compound & symmetry & case & method & remark & integrated p spin density inside the atomic PAW sphere [electrons] \\
\hline
wurtzite GaN & - & F–Cd defect pair (F$_{i}$–Cd$_{Ga}$), charge -1, spin 1/2, about C1 symmetry, nucleus: N with 4 Ga at 1.94 to 1.96 Å, 2.78 Å from the atom with the most spin & HSE06 & - & 0.061 \\
β-Si3N4 & P63/m & Pb on Si's site, charge -1, spin 1/2, about Cs symmetry, nucleus: N with 2 Si at 1.65 to 1.66 Å and 1 Pb at 2.15 Å, 2.15 Å from the atom with the most spin, mean of 2 alike & HSE06 & this charge is never the stable one & 0.124 \\
B1 MgO & - & vacancy–N defect pair (v$_{Mg}$–N$_{O}$), charge 0, spin 1/2, about Cs symmetry, nucleus: O with 6 Mg at 1.96 to 2.16 Å, 3.24 Å from the atom with the most spin & HSE06 & this charge is never the stable one & 0.009 \\
monoclinic ZrO$_{2}$ & - & Y–Nb defect pair (Y$_{Zr}$–Nb$_{Zr}$), charge +1, spin 1/2, about C1 symmetry, nucleus: O with 2 Zr at 2.17 to 2.19 Å and 1 Y at 2.36 Å, with the most spin & HSE06 & - & 0.658 \\
ordered Hf$_{0.5}$Zr$_{0.5}$O$_{2}$ & Pc & Ta–F defect pair (Ta$_{Hf}$–F$_{O}$), polar orthorhombic phase, Hf and Zr in alternate (001) planes, charge -1, spin 1/2, on the O site with 2 Hf and 2 Zr at a mean 2.19 Å, about C1 symmetry, nucleus: O with 2 Zr at 2.04 to 2.21 Å and 1 Hf at 2.11 Å, 3.56 Å from the atom with the most spin & HSE06 & this charge is never the stable one & 0.009 \\
α-Al$_{2}$O$_{3}$ & R$\bar{3}$c & Mg–Ga defect pair (Mg$_{Al}$–Ga$_{Al}$), charge +1, spin 1, about C1 symmetry, nucleus: O with 4 Al at 1.87 to 2.01 Å, 2.5 Å from the atom with the most spin & HSE06 & - & 0.107 \\
wurtzite AlN & P63mc & Mn on Al's site, charge +1, spin 3/2, about Cs symmetry, nucleus: N with 1 Mn at 1.87 Å and 3 Al at 1.93 to 1.95 Å, 1.87 Å from the atom with the most spin, mean of 2 alike & HSE06 & - & -0.073 \\
hexagonal BN & - & Mg–B defect pair (Mg$_{B}$–B$_{N}$), at the measured lattice, charge 0, spin 1/2, about C1 symmetry, nucleus: N with 3 B at 1.42 to 1.47 Å, 2.72 Å from the atom with the most spin & HSE06 & - & 0.022 \\
cubic Y$_{2}$O$_{3}$ & - & Fe-on-Y substitution, charge -2, spin 3/2, on the Y site with 6 O at a mean 2.28 Å, about C1 symmetry, nucleus: O with 3 Y at 2.17 to 2.23 Å, 2.84 Å from the atom with the most spin & HSE06 & - & 0.013 \\
β-Ga2O3 & C2/m & Fe on Ga's site next to Zr on Ga's site, charge +1, spin 5/2, on the Ga site with 6 O at a mean 2.00 Å and the Ga site with 6 O at a mean 2.00 Å, about C1 symmetry, nucleus: O with 3 Ga at 1.87 to 2.10 Å and 1 Fe at 2.05 Å, 2.05 Å from the atom with the most spin & HSE06 & - & 0.070 \\
monoclinic HfO2 & P21/c & Sc on Hf's site next to Ta on Hf's site, charge -1, spin 1/2, about C1 symmetry, nucleus: O with 1 Hf at 2.01 Å, 1 Ta at 2.02 Å and 1 Sc at 2.15 Å, 2.02 Å from the atom with the most spin & HSE06 & - & 0.004 \\
wurtzite ZnO & P63mc & Cu on Zn's site next to N on O's site, charge -1, spin 1/2, about C3v symmetry, nucleus: N with 1 Cu at 1.87 Å and 3 Zn at 1.92 Å, part of the defect, 1.87 Å from the atom with the most spin & HSE06 & - & 0.119 \\
hexagonal La$_{2}$O$_{3}$ & P$\bar{3}$m1 & Y–Y defect pair (Y$_{La}$–Y$_{La}$), charge +1, spin 1/2, about Cs symmetry, nucleus: O with 2 Y at 2.28 Å, 1 O at 2.36 Å and 2 La at 2.50 to 2.74 Å, 2.36 Å from the atom with the most spin & HSE06 & - & 0.319 \\
α-quartz SiO$_{2}$ & - & Na–N defect pair (Na$_{i}$–N$_{O}$), charge +1, spin 1/2, about C1 symmetry, nucleus: N with 2 Si at 1.72 to 1.73 Å and 1 Na at 2.43 Å, part of the defect and with the most spin & HSE06 & - & 0.547 \\
4H-SiC & - & Ge–Be defect pair (Ge$_{Si}$–Be$_{Si}$), 4H polytype, charge -1, spin 1/2, on the hexagonal site of Si and the hexagonal site of Si, about C1 symmetry, nucleus: Be with 3 C at 1.83 to 1.84 Å, part of the defect, 2.23 Å from the atom with the most spin & HSE06 & - & 0.021 \\
hafnon (HfSiO$_{4}$) & - & Mn-on-Hf substitution, charge +1, spin 2, about Cs symmetry, nucleus: O with 1 Si at 1.66 Å and 1 Hf at 2.16 Å, 2.92 Å from the atom with the most spin & HSE06 & the ground state is unsure & 0.604 \\
α-quartz GeO$_{2}$ & - & F–F defect pair (F$_{O}$–F$_{O}$), charge +1, spin 1/2, about C1 symmetry, nucleus: O with 3 Ge at 1.82 to 2.08 Å, 2.08 Å from the atom with the most spin & HSE06 & this charge is never the stable one & 0.062 \\
anatase (TiO$_{2}$) & - & Co-on-Ti substitution, charge -2, spin 3/2, about C2 symmetry, nucleus: O with 2 Ti at 1.86 to 1.87 Å and 1 Co at 2.13 Å, 2.13 Å from the atom with the most spin, mean of 2 alike & HSE06 & - & 0.033 \\
ZrSiO4 & I41/amd & F on O's site next to N on O's site, charge +1, spin 1/2, about Cs symmetry, nucleus: N with 1 Si at 1.74 Å and 2 Zr at 2.22 to 2.30 Å, part of the defect and with the most spin & HSE06 & - & 0.543 \\
rutile SnO$_{2}$ & P4$_{2}$/mnm & vacancy–Nb defect pair (v$_{Sn}$–Nb$_{Sn}$), charge -2, spin 1/2, about C1 symmetry, nucleus: O with 2 Sn at 2.06 to 2.10 Å, with the most spin & HSE06 & - & 0.722 \\
bixbyite In$_{2}$O$_{3}$ & Ia$\bar{3}$ & Zn–Al defect pair (Zn$_{In}$–Al$_{In}$), charge 0, spin 1/2, on the In site with 6 O at a mean 2.18 Å and the In site with 6 O at a mean 2.19 Å, about C1 symmetry, nucleus: O with 1 Al at 1.99 Å and 2 In at 2.24 to 2.35 Å, with the most spin & HSE06 & a lower, rearranged state exists & 0.657 \\
sinoite (Si$_{2}$N$_{2}$O) & - & N–B defect pair (N$_{O}$–B$_{Si}$), charge 0, spin 1, about C1 symmetry, nucleus: N with 3 Si at 1.71 to 1.73 Å, 2.79 Å from the atom with the most spin & HSE06 & - & 0.028 \\